DFT results

cuprite Cu2O(221) (a half layer of Cu termination above O, from the bulk band edges) was studied in r2SCAN, where its ionization potential (IP) equals 4.91 eV. In experiments on Cu2O (Pn-3m), the ionisation energy is 5.15 eV (photoemission threshold).

An As_Se center in Ba3P2Se8 in P21/c, no. 14 (Wyckoff 4e, x = 0.12, y = 0.55, z = 0.15) was studied in r2SCAN+rVV10 with HSE06 band edges, where its zero-phonon transition energy for electron capture by the q = 0 defect equals 1.16 eV, its E_rel (e⁻ capture at q = 0) equals 0.42 eV, its mean phonon energy Eph for capture of an electron by the 0 charge state equals 23 meV, its HR factor S, lower limit (e⁻ capture, charge state 0) equals 18.5, its classical electron capture barrier for charge state 0 equals 0.32 eV and its Eem (radiative e⁻ capture, initial charge 0) equals 0.74 eV.

Within r2SCAN, H_i–Va_N in h-BN in P63/mmc, no. 194 is found to have an E(2+/0) - E_VBM of 0.83 eV and an E(0/-) - E_VBM of 4.31 eV.

C14H14CuN4O8(01-1) in P-1, no. 2 (H termination above H (out of CH), C (out of CH), O, H (out of CH), CN, C (out of CH) and CH) was studied in r2SCAN+rVV10, where its surface energy σ equals 0.28 J/m².

Within r2SCAN, Sr2SnO4(001) in Cmce, no. 64 (a half layer of O termination above O, from the bulk band edges) is found to have an ionization potential (IP) of 6.35 eV.

A La_Al center in YAG (Y3Al5O12) in Ia-3d, no. 230 (position 16a, x/a = 0, y/b = 0, z/c = 0) was studied in DD-RSH-CAM, where its full width at half maximum of the emission band at 300 K for electron capture at charge +1 equals 0.87 eV.

Within r2SCAN, a self-trapped hole in TaRuAs in F-43m, no. 216 (remark: no self-trapped carrier was found) is found to have a trapping energy E_trap of 0.00 eV.

Within r2SCAN+rVV10, a Va_Al⁰ center in Sr3AlSb3 in Cmce, no. 64 (Al-rich chemical potentials) is found to have a ΔEf of 2.15 eV.

Within r2SCAN+rVV10, LaZnSbS(10-11) in R-3m, no. 166 (Sb termination above Zn) is found to have a displacement of surface antimony atoms away from the middle of the slab of 0.17 angstrom.

Within r2SCAN+rVV10, Ba5Bi3(10-11) in P63/mcm, no. 193 (a half layer of Ba termination above Bi, Ba, BaBi, Ba, Bi, 2 Ba and Bi) is found to have a surface energy σ of 0.60 J/m².

Within r2SCAN+rVV10 with HSE06 band edges, interstitial H in TiSnO3 in P21/m (remark: further charges may be stable) is found to have an E(+/0) - E_VBM of 2.16 eV, an E_CBM - E(+/0) of 0.93 eV, an E(0/-) - E_VBM of 2.19 eV and an E_CBM - E(0/-) of 0.89 eV.

The (110) surface of ZnIn2Se4 in I-4 (ending in half a plane of ZnIn over Se) was studied in r2SCAN+rVV10, where its surface energy σ equals 0.88 J/m².